Computed values

Formula	Space group	Case	Functional	Calculated energy band gap [eV]
Au3GeSb	P-1	(010) surface, 18.7 Å film	r2SCAN meta-GGA	0.0
(0 1 0)-oriented TiAlNb2C4 surface	C2/m, monoclinic	4.6 Å thick film	HSE06 hybrid DFT	0.0
Sn3ZnO4	Amm2, orthorhombic	nanosheet, 3 ML	HSE06+D3	1.7
InAl3Sb4	Cm	(010) surface, 11.1 Å film	r2SCAN meta-GGA	0.9